detailed balance with unit sticking on r2SCAN+rVV10//rev-vdW-DF2 predicts that CH3CH2CH3 adsorbed on the Al/Ir-terminated IrAl(110) surface (remark: the same calculation in rev-vdW-DF2 missed its lab check on binding energies) has a desorption rate constant at 200 °C, log10(k/s⁻¹) of 10.9, a desorption rate constant at 300 °C, log10(k/s⁻¹) of 11.6 and a desorption rate constant at 400 °C, log10(k/s⁻¹) of 12.0.
r2SCAN predicts that the O_C-O_C complex in cubic C (space group Fd-3m) (lowest-energy structure taken separately for each charge) has a (+2/+1) CTL above the VBM of 0.96 eV, a rate of change with pressure of ET − EV for the (+2/+1) level of 9 meV/GPa and a shift per unit pressure of the (+2/+1) trap depth measured from the conduction band edge, EC − ET of -4 meV/GPa.
B2GP-PLYP-D3(BJ)//ωB97X-D3(BJ) predicts that the gas-phase dissociative electron attachment e⁻ + Sn(OH)3 → Sn(OH)2 + OH⁻ (remark: not checked against measurements) has a thermochemical onset at 0 K of -0.04 eV.
HSE06 on r2SCAN geometries predicts that a Zn atom (bonded to 4 O and 1 H; to 4 O without the defect; 2.15 Å from the defect) at an O vacancy holding one H (charge -1; as H on metal; the missing O was bonded to 2 Ga and 2 Zn; nearest metals Ga at 1.4 Å, Ga at 1.7 Å, Ga at 2.1 Å, Ga at 3.0 Å and Ga at 3.6 Å) in amorphous Ga-Zn oxide (Ga:Zn = 5:1) (remark: such values missed their lab check; a learned potential made the glass; metals trap two of the electrons, and in HSE06 such forms are almost never as stable as charge +1) has a C_Q(⁶⁷Zn) of 26.5 MHz.
optB88-vdW//r2SCAN+rVV10 gives the reaction [C4H10O3P]* + Mo(PhEt)2 → [C4H10O3P]Mo(PhEt)* + PhEt (Mo(PhEt)2 = bis(ethylbenzene)molybdenum) at a full inhibitor layer of butylphosphonic acid (bound by BuPO3H2 → PC4H10O3* + ½ H2; 5.4 per nm²), less one molecule per cell, on bare W(110) (1.48 nm² cell) (remark: not checked against measurements; from a constrained structure, not a true saddle; the reference layer relaxed to a lower form) a saddle-point energy relative to the isolated reactants of 2.56 eV and an activation barrier relative to the adsorbed state of 3.40 eV.
r2SCAN predicts that the bcc Mo(110) / Pd3Si-terminated Fe2P-type Pd2Si(0001) junction (stack order bottom → top, 21:4 coincidence-lattice match, strained by at most 1.6%, twist angle 14° between consecutive crystals' close-packed rows) (remark: an idealized interface) has an electrons lost per unit area by the lower Mo (Bader analysis, negative if gained) of 3.2 e/nm² and a net charge per unit area of the upper Pd2Si from Bader analysis of -3.2 e/nm².
r2SCAN+rVV10 gives a C atom (in C5H4N; bonded to H, N and C) of reacted pyridine (split into C5H4N (on Ir and O) and H (on Ir)) on (2×2)-O_fcc/Ir(111) at θ_O = 0.25 (adsorption density 0.98 nm⁻²) (remark: other products may be lower) a bond length d(C-H) of 1.08 Å, a bond length d(C-N) of 1.36 Å, a C–C bond length of 1.37 Å and a height above the topmost non-hydrogen atom of the adsorbate-free surface of 1.7 Å.
rev-vdW-DF2//r2SCAN+rVV10 gives the ligand transfer Cl* + Al(CH3)3 → CH3* + AlCl(CH3)2, which hands CH3 to a top Hf atom (originally bonded to 4 O and 3 Cl) on Cl-terminated m-HfO2(-111) (9.2 Cl nm⁻²) (1.31 nm² surface cell) (remark: not checked against measurements; includes the strain of a crowded layer) a reactant adsorption energy before reaction (negative means binding) of -0.53 eV.
r2SCAN on HSE06 geometries predicts that the F_C-V_Si complex in 4H-SiC (space group P63mc) (4H polytype, charge +2, spin 3/2, on the hexagonal site of Si and the quasi-cubic site of C, about Cs symmetry, nucleus: Si with 4 C at 1.85 to 1.90 Å, 1.85 Å from the atom with the most spin, mean of 2 alike, the higher in isotropic coupling's size of 2 such) (remark: a state with opposed spins is lower; not HSE06's ground state; the isotropic part lacks core polarization) has a ²⁹Si Fermi contact term of 11.3 MHz and an anisotropic HF interaction constant b for ²⁹Si (defined by A∥ = a + 2b) of -0.08 MHz.
PBEsol at r2SCAN's lattice gives the V_Zr-H_i complex in baddeleyite (ZrO2) (charge -3, C1 symmetry, local vibrational mode: the highest of 2, mainly a stretch of O-H) (remark: the structure may be metastable in r2SCAN; rough, as the stretch pulls hard on its neighbours) a harmonic frequency of 3029 1/cm.
r2SCAN predicts that an O atom (neighbours In at 2.11 Å (which has 4 O), In at 2.17 Å (5 O), In at 2.21 Å (6 O), In at 2.53 Å (4 O); 3.21 Å from the defect) at an O vacancy (charge +1; the missing O was bonded to 3 In and 1 Zn; nearest metals In at 2.1 Å, In at 2.5 Å, Zn at 2.6 Å, In at 2.9 Å and Zn at 3.4 Å) in amorphous In-Zn oxide (In:Zn = 1:1) (remark: a learned potential made the glass; it may ionize in a larger cell; this form is never the stable one in HSE06) has an integrated s spin density within the atom's PAW sphere of 0.011 electrons and a p spin population ρp inside the atom's PAW sphere of 0.056 electrons.
r2SCAN gives migration of the Si interstitial in α-Al2O3 (space group R-3c) (path: the lowest for long-range travel within one plane, charge 0) (remark: not checked against measurements) a migration energy of 2.18 eV, a pressure derivative of the migration barrier, dE_m/dP of -4.2 Å^3, a dE_m/dε for in-plane biaxial strain, (001) plane (ε > 0 in tension) of -212 meV/%, a smallest signed change in migration barrier per unit tensile strain over all orientations, uniaxial stress along [100] of -165 meV/% and a (∂Em/∂ε)_max over orientations, uniaxial stress along [100], tension positive of 27 meV/%.
r2SCAN+rVV10//rev-vdW-DF2 predicts that SiH3SiH(a) → SiH3(a) + SiH(a) at the Si-terminated Mo5Si3(110) surface (remark: not checked against measurements) has a reaction energy E_rxn, non-interacting separate adsorbates of -0.48 eV.
rev-vdW-DF2 predicts that the reaction Ru(dmbd)(CO)3* → Ru(CO)3* + dmbd* on Ru(10-11) (dmbd: 2,3-dimethylbutadiene) (remark: this method missed its lab check; it probably has a faster way to split; only an estimate, as no saddle converged) has a barrier height from the adsorbed reactant to the transition state of 0.60 eV and a TS energy vs. gas-phase reactant of -3.83 eV.
r2SCAN gives an In atom (bonded to 6 O; 3.71 Å from the defect) at an O vacancy holding one H (charge +1; as H on metal; the missing O was bonded to 3 In and 1 Zn; nearest metals In at 2.0 Å, In at 2.2 Å, Zn at 2.2 Å, In at 2.7 Å and In at 3.5 Å) in amorphous In-Ga-Zn oxide (In:Ga:Zn = 5:1:3) (remark: such values missed their lab check, which had only other elements; a learned potential made the glass) a ¹¹⁵In quadrupole coupling C_Q (eQV_zz/h) of 150 MHz and a ηQ of 0.35.
HISS predicts that Si dangling-bond defect of the N_2O≡Si type near the interface of Si4O5N2 on Si(001) (1.9 Å into the amorphous Si4O5N2 from interface 1, total charge 0, reaction: Si-H + NH3 → Si-NH2 + H2) (remark: one path at one site in one model; an end point may not be fully relaxed; not checked against measurements) has an EFS relative to isolated neutral passivated site + NH3(g) of -0.22 eV.